[r²SCAN+rVV10 with HSE06 band edges] rhombohedral Ti2O3 (0001)/trigonal SnSe2 (0001) (remark: this method failed a lab check: a barrier's change between two metals on one substrate): electron injection barrier = 0.18 eV, hole injection barrier = 1.09 eV
[r²SCAN+rVV10] Sn (100) coating on rutile-structured SnO2 (100) (remark: this method failed a lab check: a work of adhesion's change between two substrates): reversible work per unit area to separate the interface into two free surfaces = 0.79 J m⁻², work of adhesion (capped at twice the metal surface energy) = 0.79 J m⁻², wetting angle = 71 deg